Task: estimate the GFN1-xTB (tight binding) result for WMoS4 (P-6m2) (+2% biaxial strain in the (0001) plane, other dimensions held) (remark: doubtful: it relaxed to a cell whose proportions differ from the given one's by over 8%).
Answer: total energy per atom referenced to zero strain 9.061 meV/atom and ⟨σ∥⟩ (tension positive) 4.034 GPa